Simulation summary

Q: What does DFT (PBEsol) give for HfNbC2 (space group P4/mmm)?
A: The electronic density of states near the Fermi level (within about 0.2 eV) is 0.297 states/eV per atom, the ⟨vF⟩ is 7.020 10⁵ m/s, the VRH shear modulus G is 212.3 GPa, the VRH Young's modulus is 510.1 GPa, the elastic modulus C11 is 549.0 GPa and the elastic modulus C12 is 186.4 GPa.

Q: What does SCAN give for Ta3Ni (space group Pm-3m) (on the lattice of Mo3Ni)?
A: The electronic density of states near the Fermi level (within about 0.2 eV) is 1.022 states/eV per atom, the ⟨vF⟩ is 4.268 10⁵ m/s and the largest local spin magnetic moment μ_spin is 0.000 μ_B.

Q: What does DFT-LDA give for MgAgSn (space group F-43m)?
A: The electronic density of states near the Fermi level (within about 0.2 eV) is 0.341 states/eV per atom, the ⟨vF⟩ is 10.17 10⁵ m/s, the VRH shear modulus G is 26.75 GPa, the VRH Young's modulus is 71.37 GPa, the elastic modulus C11 is 98.75 GPa and the elastic modulus C12 is 58.05 GPa.

Task: estimate the DFT (PBE) result for Nb3Ag (space group Cmmm) (on the lattice of Mo3Ag).
Answer: electronic density of states near the Fermi level (within about 0.2 eV) 0.706 states/eV per atom and ⟨vF⟩ 4.661 10⁵ m/s

Q: What does r2SCAN meta-GGA give for AgCNi3 (space group Pm-3m)?
A: The electronic density of states near the Fermi level (within about 0.2 eV) is 0.586 states/eV per atom, the spin polarisation of the electronic states near the Fermi level is 30.27 % and the largest local spin magnetic moment μ_spin is 0.270 μ_B.

Q: What does DFT (PBEsol) give for RuWMo2 (space group Fm-3m) (on the lattice of NbWMo2)?
A: The electronic density of states near the Fermi level (within about 0.2 eV) is 1.323 states/eV per atom, the ⟨vF⟩ is 3.483 10⁵ m/s, the Drude ħω_p (rms average over x, y and z) is 6.883 eV and the mean ρ0 × λ over crystal directions is 5.241 10⁻¹⁶ Ω m².

Q: What does r2SCAN meta-GGA give for LiNi2Si (space group Fm-3m)?
A: The electronic density of states near the Fermi level (within about 0.2 eV) is 0.565 states/eV per atom and the ⟨vF⟩ is 5.210 10⁵ m/s.

Task: estimate the DFT-LDA result for Rh (at 20 GPa).
Answer: electronic density of states near the Fermi level (within about 0.2 eV) 1.106 states/eV per atom, ⟨vF⟩ 6.921 10⁵ m/s, VRH shear modulus G 220.2 GPa, VRH Young's modulus 562.0 GPa, elastic modulus C11 633.0 GPa and elastic modulus C12 311.6 GPa
In experiments on Rh (Fm-3m) at ambient pressure, the Young's modulus is 379 GPa (293 K, low reliability). In experiments on Rh (fcc, Fm-3m) at ambient pressure, the shear modulus is 150 GPa (293 K), the C11 is 413 GPa (300 K) and the C12 is 194 GPa (300 K).

Task: estimate the r2SCAN meta-GGA result for TiWRuC (space group P-6m2) (on the lattice of TiWAlC).
Answer: electronic density of states near the Fermi level (within about 0.2 eV) 0.526 states/eV per atom

Q: What does DFT (PBEsol) give for LaVBN (space group P4/nmm)?
A: The electronic density of states near the Fermi level (within about 0.2 eV) is 0.750 states/eV per atom, the spin polarisation of the electronic states near the Fermi level is -31.05 %, the largest local spin magnetic moment μ_spin is 0.261 μ_B, the VRH shear modulus G is 67.63 GPa, the VRH Young's modulus is 177.0 GPa and the elastic modulus C11 is 224.2 GPa.

Q: What does DFT (PBEsol) give for alpha-Hf (at 1 GPa)?
A: The electronic density of states near the Fermi level (within about 0.2 eV) is 0.794 states/eV per atom, the ⟨vF⟩ is 3.527 10⁵ m/s, the Drude ħω_p (rms average over x, y and z) is 4.259 eV, the intraband plasma energy for polarisation parallel to the basal plane is 4.168 eV, the Drude plasma energy ħω_p along the c axis is 4.437 eV and the mean ρ0 × λ over crystal directions is 13.52 10⁻¹⁶ Ω m².

Q: What does WC give for NaAlSi (space group P4/nmm)?
A: The electronic density of states near the Fermi level (within about 0.2 eV) is 0.142 states/eV per atom.

Task: estimate the DFT (PBE) result for ordered Ta0.5Nb0.5 (space group Pm-3m).
Answer: electronic density of states near the Fermi level (within about 0.2 eV) 1.501 states/eV per atom, ⟨vF⟩ 5.262 10⁵ m/s, VRH shear modulus G 50.16 GPa, VRH Young's modulus 138.0 GPa, elastic modulus C11 256.4 GPa and elastic modulus C12 148.1 GPa

Q: What does DFT (PBEsol) give for cubic Laves phase ScAl2?
A: The electronic density of states near the Fermi level (within about 0.2 eV) is 0.634 states/eV per atom, the VRH shear modulus G is 74.50 GPa, the VRH Young's modulus is 176.3 GPa, the elastic modulus C11 is 197.1 GPa, the elastic modulus C12 is 40.39 GPa and the elastic modulus C44 is 72.04 GPa.

Task: estimate the DFT (PBE) result for Rb (space group I4/mmm).
Answer: electronic density of states near the Fermi level (within about 0.2 eV) 0.744 states/eV per atom and ⟨vF⟩ 8.797 10⁵ m/s

Q: What does DFT (PBEsol) give for NiCuSn2 (space group P-3m1)?
A: The electronic density of states near the Fermi level (within about 0.2 eV) is 0.385 states/eV per atom and the ⟨vF⟩ is 8.658 10⁵ m/s.

Task: estimate the SCAN result for NbVSi (space group P3m1).
Answer: electronic density of states near the Fermi level (within about 0.2 eV) 0.525 states/eV per atom and ⟨vF⟩ 4.891 10⁵ m/s

Task: estimate the AM05 result for CaF2-type CoSi2 (at 4 GPa).
Answer: electronic density of states near the Fermi level (within about 0.2 eV) 0.329 states/eV per atom, ⟨vF⟩ 7.669 10⁵ m/s, Drude ħω_p (rms average over x, y and z) 6.561 eV and mean ρ0 × λ over crystal directions 9.078 10⁻¹⁶ Ω m²
In the lab, CoSi2 (Fm-3m) at ambient pressure shows a plasma energy of 5.8 eV (optical).

Task: estimate the DFT-LDA result for hexagonal NiS (-2.4% uniaxial strain along [1-100], other dimensions held).
Answer: electronic density of states near the Fermi level (within about 0.2 eV) 0.574 states/eV per atom, strain energy 5.590 meV/atom and σ_uniaxial (tensile > 0) -5.776 GPa

Task: estimate the DFT (PBEsol) result for α-Zr (space group P63/mmc).
Answer: electronic density of states near the Fermi level (within about 0.2 eV) 1.014 states/eV per atom, ⟨vF⟩ 2.938 10⁵ m/s, Drude ħω_p (rms average over x, y and z) 4.147 eV, intraband plasma energy for polarisation parallel to the basal plane 3.959 eV, Drude plasma energy ħω_p along the c axis 4.499 eV and mean ρ0 × λ over crystal directions 12.49 10⁻¹⁶ Ω m²

Q: What does RPBE+SOC give for Li3Ga2 (space group R-3m) (+1.8% shear strain between [0001] and [11-20])?
A: The electronic density of states near the Fermi level (within about 0.2 eV) is 0.182 states/eV per atom.

Q: What does DFT (PBE) give for rock-salt ScAs (space group Fm-3m)?
A: The electronic density of states near the Fermi level (within about 0.2 eV) is 0.133 states/eV per atom.

Task: estimate the optB88-vdW result for LaAgPb2 (space group P4/nmm).
Answer: electronic density of states near the Fermi level (within about 0.2 eV) 0.558 states/eV per atom

Task: estimate the DFT (PBE) result for D022 HfAl3.
Answer: electronic density of states near the Fermi level (within about 0.2 eV) 0.322 states/eV per atom and ⟨vF⟩ 6.460 10⁵ m/s